DFT results

r2SCAN gives D022 NbPd3 in No. 139 (calculated at 600 K) (remark: metallic, and in good metals electrons carry most of the heat; by r2SCAN, their part is 56 W/(m K) at 300 K; the lattice part leaves out scattering by electrons, so may be too high) a lattice thermal conductivity (a) of 5.1 W/(m K), a lattice thermal conductivity (b) of 5.1 W/(m K) and a lattice thermal conductivity (c) of 4.2 W/(m K).

r2SCAN predicts that BaPtTeO6 in No. 149 (calculated at 300 K) has a lattice thermal conductivity of 8.3 W/(m K), an isotopically pure lattice thermal conductivity of 8.4 W/(m K), a lattice thermal conductivity in 100 nm grains of 5.8 W/(m K), a lattice thermal diffusivity of 4.2 mm²/s, an isochoric heat capacity of 2.00 MJ/(m³ K) and a heat capacity weighted anharmonic linewidth percent of frequency of 0.77.

r2SCAN gives BaLa2IrO6(O2) in P2/m (at 300 K) a lattice thermal conductivity of 3.1 W/(m K), an isotopically pure lattice thermal conductivity of 3.1 W/(m K), a lattice thermal conductivity in 100 nm grains of 2.4 W/(m K), a lattice thermal diffusivity of 1.3 mm²/s, an isochoric heat capacity of 2.45 MJ/(m³ K) and a heat capacity weighted anharmonic linewidth percent of frequency of 2.4.

r2SCAN predicts that AuOF in No. 148 (calculated at 600 K) has a lattice thermal conductivity (a) of 1.3 W/(m K), a lattice thermal conductivity (b) of 1.3 W/(m K) and a lattice thermal conductivity (c) of 1.1 W/(m K).

r2SCAN gives Ca2MgAsP in Cmc21 (at 600 K) a lattice thermal conductivity of 1.8 W/(m K), an isotopically pure lattice thermal conductivity of 1.8 W/(m K), a lattice thermal conductivity in 100 nm grains of 1.5 W/(m K), a lattice thermal diffusivity of 1.1 mm²/s, an isochoric heat capacity of 1.66 MJ/(m³ K) and a heat capacity weighted anharmonic linewidth percent of frequency of 2.9.

r2SCAN+rVV10 gives CdZnTeSe in No. 24 (calculated at 300 K) a lattice thermal conductivity of 4.2 W/(m K), an isotopically pure lattice thermal conductivity of 4.3 W/(m K), a lattice thermal conductivity in 100 nm grains of 2.2 W/(m K), a lattice thermal diffusivity of 3.0 mm²/s, an isochoric heat capacity of 1.42 MJ/(m³ K) and a heat capacity weighted anharmonic linewidth percent of frequency of 1.8.

r2SCAN gives half-Heusler NbCoGe (calculated at 300 K) a lattice thermal conductivity of 37 W/(m K), an isotopically pure lattice thermal conductivity of 42 W/(m K), a lattice thermal conductivity in 100 nm grains of 22 W/(m K), a lattice thermal diffusivity of 15 mm²/s, an isochoric heat capacity of 2.47 MJ/(m³ K) and a heat capacity weighted anharmonic linewidth percent of frequency of 0.34.

r2SCAN predicts that La2Zr2O5S2 in No. 139 (calculated at 300 K) has a lattice thermal conductivity (a) of 9.3 W/(m K), a lattice thermal conductivity (b) of 9.3 W/(m K) and a lattice thermal conductivity (c) of 4.2 W/(m K).

r2SCAN+rVV10 predicts that Na2Se2 in P63/mmc (at 300 K) has a lattice thermal conductivity (a) of 1.5 W/(m K), a lattice thermal conductivity (b) of 1.5 W/(m K) and a lattice thermal conductivity (c) of 1.1 W/(m K).

r2SCAN predicts that Rh2O3(II)-type gallium oxide (calculated at 300 K) has a lattice thermal conductivity (a) of 9.4 W/(m K), a lattice thermal conductivity (b) of 10 W/(m K) and a lattice thermal conductivity (c) of 8.9 W/(m K). Experiment gives Ga2O3 (β, C2/m) a thermal conductivity of 21 W/(m K).

r2SCAN+rVV10 predicts that BaSrZnP2 in No. 36 (calculated at 600 K) has a lattice thermal conductivity of 0.86 W/(m K), an isotopically pure lattice thermal conductivity of 0.87 W/(m K), a lattice thermal conductivity in 100 nm grains of 0.74 W/(m K), a lattice thermal diffusivity of 0.56 mm²/s, an isochoric heat capacity of 1.54 MJ/(m³ K) and a heat capacity weighted anharmonic linewidth percent of frequency of 7.0.

r2SCAN+U predicts that chromium(II) phosphate in No. 14 (calculated at 600 K) has a lattice thermal conductivity of 3.2 W/(m K), an isotopically pure lattice thermal conductivity of 3.2 W/(m K), a lattice thermal conductivity in 100 nm grains of 2.7 W/(m K), a lattice thermal diffusivity of 1.0 mm²/s, an isochoric heat capacity of 3.07 MJ/(m³ K) and a heat capacity weighted anharmonic linewidth percent of frequency of 3.4.

r2SCAN+rVV10 predicts that SiAsSe3 in No. 148 (calculated at 300 K) has a lattice thermal conductivity of 1.8 W/(m K), an isotopically pure lattice thermal conductivity of 1.8 W/(m K), a lattice thermal conductivity in 100 nm grains of 1.3 W/(m K), a lattice thermal diffusivity of 1.2 mm²/s, an isochoric heat capacity of 1.47 MJ/(m³ K) and a heat capacity weighted anharmonic linewidth percent of frequency of 2.3.

r2SCAN+rVV10 gives thallium tetrathiophosphate in No. 62 (calculated at 300 K) a lattice thermal conductivity (a) of 0.32 W/(m K), a lattice thermal conductivity (b) of 0.30 W/(m K) and a lattice thermal conductivity (c) of 0.29 W/(m K).

r2SCAN+rVV10 predicts that In3AsP2 in No. 9 (calculated at 600 K) has a lattice thermal conductivity (a) of 13 W/(m K), a lattice thermal conductivity (b) of 12 W/(m K) and a lattice thermal conductivity (c) of 12 W/(m K).

r2SCAN+U predicts that Ca2BiCrO6 in No. 11 (calculated at 600 K) has a lattice thermal conductivity of 2.1 W/(m K), an isotopically pure lattice thermal conductivity of 2.1 W/(m K), a lattice thermal conductivity in 100 nm grains of 1.8 W/(m K), a lattice thermal diffusivity of 0.64 mm²/s, an isochoric heat capacity of 3.19 MJ/(m³ K) and a heat capacity weighted anharmonic linewidth percent of frequency of 7.9.

r2SCAN+U gives MgMnInO4 in No. 91 (calculated at 600 K) a lattice thermal conductivity (a) of 5.8 W/(m K), a lattice thermal conductivity (b) of 5.8 W/(m K) and a lattice thermal conductivity (c) of 5.1 W/(m K).

r2SCAN predicts that Sr5CaO6 in C2/m (at 600 K) has a lattice thermal conductivity (a) of 3.3 W/(m K), a lattice thermal conductivity (b) of 3.3 W/(m K) and a lattice thermal conductivity (c) of 3.2 W/(m K).

r2SCAN+U gives norrishite (KLiMn2Si4O12) (calculated at 300 K) a lattice thermal conductivity (a) of 8.3 W/(m K), a lattice thermal conductivity (b) of 8.2 W/(m K) and a lattice thermal conductivity (c) of 1.0 W/(m K).

r2SCAN gives orthorhombic strontium zirconate in No. 62 (calculated at 300 K) a lattice thermal conductivity (a) of 3.8 W/(m K), a lattice thermal conductivity (b) of 4.0 W/(m K) and a lattice thermal conductivity (c) of 3.7 W/(m K). Experimentally, SrZrO3 (Pnma) has a thermal conductivity of 0.0226 W/(cm K) (ceramic, 298.2 K, 88% dense).

r2SCAN predicts that KLi3B4O8 in No. 148 (calculated at 300 K) has a lattice thermal conductivity of 2.2 W/(m K), an isotopically pure lattice thermal conductivity of 2.2 W/(m K), a lattice thermal conductivity in 100 nm grains of 1.7 W/(m K), a lattice thermal diffusivity of 0.91 mm²/s, an isochoric heat capacity of 2.40 MJ/(m³ K) and a heat capacity weighted anharmonic linewidth percent of frequency of 3.1.

r2SCAN predicts that cesium trivanadate in No. 11 (calculated at 600 K) has a lattice thermal conductivity (a) of 1.4 W/(m K), a lattice thermal conductivity (b) of 1.4 W/(m K) and a lattice thermal conductivity (c) of 0.61 W/(m K).

r2SCAN predicts that AgScSe2 in No. 19 (calculated at 300 K) has a lattice thermal conductivity of 0.80 W/(m K), an isotopically pure lattice thermal conductivity of 0.80 W/(m K), a lattice thermal conductivity in 100 nm grains of 0.71 W/(m K), a lattice thermal diffusivity of 0.45 mm²/s, an isochoric heat capacity of 1.78 MJ/(m³ K) and a heat capacity weighted anharmonic linewidth percent of frequency of 7.7.

r2SCAN+rVV10 predicts that Ga2TeSe4 in No. 87 (calculated at 300 K) has a lattice thermal conductivity (a) of 3.8 W/(m K), a lattice thermal conductivity (b) of 3.8 W/(m K) and a lattice thermal conductivity (c) of 6.5 W/(m K).

r2SCAN+rVV10 gives TiSb3S8 in No. 166 (calculated at 600 K) (remark: metallic, and in good metals electrons carry most of the heat; the lattice part leaves out scattering by electrons, so may be too high) a lattice thermal conductivity of 2.6 W/(m K), an isotopically pure lattice thermal conductivity of 2.6 W/(m K), a lattice thermal conductivity in 100 nm grains of 1.9 W/(m K), a lattice thermal diffusivity of 1.5 mm²/s, an isochoric heat capacity of 1.77 MJ/(m³ K) and a heat capacity weighted anharmonic linewidth percent of frequency of 6.9.

r2SCAN gives BaMnPtO6 in No. 149 (calculated at 600 K) a lattice thermal conductivity (a) of 3.6 W/(m K), a lattice thermal conductivity (b) of 3.6 W/(m K) and a lattice thermal conductivity (c) of 1.5 W/(m K).

r2SCAN predicts that Zr3NiO in No. 63 (calculated at 600 K) (remark: metallic, and in good metals electrons carry most of the heat; by r2SCAN, their part is 11 W/(m K) at 300 K; the lattice part leaves out scattering by electrons, so may be too high) has a lattice thermal conductivity (a) of 4.3 W/(m K), a lattice thermal conductivity (b) of 2.9 W/(m K) and a lattice thermal conductivity (c) of 3.7 W/(m K).

r2SCAN+rVV10 gives Si2Te in No. 63 (calculated at 300 K) a lattice thermal conductivity (a) of 25 W/(m K), a lattice thermal conductivity (b) of 1.3 W/(m K) and a lattice thermal conductivity (c) of 16 W/(m K).

r2SCAN predicts that dolomite-type SrSn(BO3)2 in No. 148 (calculated at 300 K) has a lattice thermal conductivity (a) of 8.8 W/(m K), a lattice thermal conductivity (b) of 8.8 W/(m K) and a lattice thermal conductivity (c) of 5.2 W/(m K).

r2SCAN predicts that Zr3Ni4Bi2Sb2 in No. 121 (calculated at 600 K) has a lattice thermal conductivity (a) of 3.2 W/(m K), a lattice thermal conductivity (b) of 3.2 W/(m K) and a lattice thermal conductivity (c) of 2.9 W/(m K).

r2SCAN+U predicts that Fe2O(PO4) in No. 15 (calculated at 600 K) has a lattice thermal conductivity of 2.4 W/(m K), an isotopically pure lattice thermal conductivity of 2.4 W/(m K), a lattice thermal conductivity in 100 nm grains of 2.3 W/(m K), a lattice thermal diffusivity of 0.74 mm²/s, an isochoric heat capacity of 3.27 MJ/(m³ K) and a heat capacity weighted anharmonic linewidth percent of frequency of 6.6.

r2SCAN+rVV10 gives chalcopyrite MgSnAs2 in I-42d (at 300 K) a lattice thermal conductivity (a) of 13 W/(m K), a lattice thermal conductivity (b) of 13 W/(m K) and a lattice thermal conductivity (c) of 13 W/(m K).